BaRhIrSn2 (P4/nmm), Ag substituting for Rh, 25% Ag by DFT-HSE06 => density of states within about 0.4 eV of the Fermi energy 0.544 states/eV per atom
Mg₂STe(11-20) surface (R3m), d_slab = 6.4 Å by PBEsol+SOC => ionization potential 5.49 eV
chalcostibite CuSbS2 (Pnma), Cr substituting for Cu, 1 in 8 by r2SCAN+rVV10 => total spin magnetic moment of the cell 5 Bohr magnetons, largest local magnetic moment (spin contribution) 3.727 Bohr magnetons
Y₂SiSe (P4/mmm), neutral v_Y center (next to 4 Se and 2 Si), 32-atom supercell, referenced to the pure elements by DFT-r2SCAN => formation energy 4.18 eV
Hg₂AlGa₃Se₄ (Cm) by DFT-r2SCAN (remark: doubtful) => electron band mass 0.19 m_e
CaFeNiSi₂ (I-4m2) by DFT (LDA) => density of states within about 0.4 eV of the Fermi energy 0.619 states/eV per atom
Sc3RuRh2Ga3 (P-62m) by DFT-HSE06 => theoretical band gap 0.00 eV
MgTi₄InN₂(11-20) surface (P-6m2), d_slab = 4.6 Å by DFT-PBEsol => density of states within about 0.2 eV of the Fermi energy 0.745 states/eV per atom
NaLiScSbS₄ (P2/m) by MACE-MPA-0+D3(BJ) (machine-learned potential) => Voigt–Reuss–Hill shear modulus 32.15 GPa, VRH-averaged elastic modulus E 80.10 GPa, maximum zone-centre phonon frequency ω_max of the modelled cell 302.2 cm^-1, mixing energy relative to Na₂ScSbS₄ and Li₂ScSbS₄ in the P2/m structure -1.965 meV/atom, ν_VRH 0.246, aggregate compressional wave velocity VP 5.252 km s⁻¹
Y₃PtZn₃Si₂(10-10) surface (P-62m), d_slab = 17.6 Å by PET-OMAD-S (machine-learned potential) => surface formation energy 1.46 J m⁻²
LiTlSe₂ (I-42d), Ga_Tl center, site fraction 1/8 by evGW0@r2SCAN => theoretical largest Eg near the Fermi energy 1.771 eV, theoretical energy of the lowest unoccupied state relative to the highest occupied state 1.771 eV
Sr₃SiO₅ (tristrontium silicate) (I4/mcm), Ba_Sr center (8-fold site), site fraction 1/12 by DFT-PBEsol => energy of substitution 0.54 eV
Ge₄Sn₃Si₃C₆ (Cm) by PET-MAD-S 1.6 (machine-learned potential) => atomic volume 15.1 Å^3/atom
YTi₂Co₂(100) surface (I4/mmm), d_slab = 16.4 Å by HISS => density of states within about 0.2 eV of the Fermi energy 0.568 states/eV per atom
Tl2MnGeCl6 (R-3) by DFT-PBEsol (remark: not the ground state) => formation enthalpy -0.98 eV atom⁻¹
ScAl₂N₃ (I-4m2), Fe_Al center, site fraction 1/10 by TASK => total spin magnetic moment of the cell 5 Bohr magnetons, largest local magnetic moment (spin contribution) 3.967 Bohr magnetons